With r2SCAN+rVV10, we obtain for PdSe2 (Cmce) (remark: elastically unstable) a C44 of -5.6 GPa, a C55 of 21.6 GPa and a C66 of 34.2 GPa. Calculations on O11SrV6 (P21/m) with r2SCAN+U yield a C44 of 106 GPa, a C55 of 74.4 GPa, a C66 of 83.7 GPa, a C15 of -10.3 GPa, a C25 of -2.3 GPa and a C35 of 6.4 GPa. Calculations on MgPd2F8 (C2/m) with r²SCAN yield a C44 of 18.7 GPa, a C55 of 12.5 GPa, a C66 of 25.2 GPa, a C15 of -20.0 GPa, a C25 of 2.9 GPa and a C35 of -6.3 GPa. Calculations on CNi3 (P6322) with r²SCAN yield a C11 of 328 GPa, a C12 of 190 GPa, a C13 of 185 GPa, a C33 of 315 GPa and a C44 of 102 GPa. With r²SCAN, we obtain for Sc2MnAl (P4/mmm) a C11 of 102 GPa, a C12 of 55.3 GPa, a C13 of 58.0 GPa, a C33 of 107 GPa, a C44 of 72.5 GPa and a C66 of 76.9 GPa. Calculations on La4Rh2Ga (Cc) with r²SCAN yield a C44 of 16.7 GPa, a C55 of 20.7 GPa, a C66 of 16.8 GPa, a C15 of -2.4 GPa, a C25 of 2.0 GPa and a C35 of 2.5 GPa. Calculations on Rb3(O2)2F (Immm) with r²SCAN yield a C11 of 37.6 GPa, a C12 of 26.1 GPa, a C13 of 7.9 GPa, a C22 of 47.0 GPa, a C23 of 8.8 GPa and a C33 of 47.8 GPa. With r²SCAN, we obtain for CaLaCuAl7 (P4mm) a C11 of 119 GPa, a C12 of 41.1 GPa, a C13 of 55.0 GPa, a C33 of 121 GPa, a C44 of 50.4 GPa and a C66 of 48.2 GPa.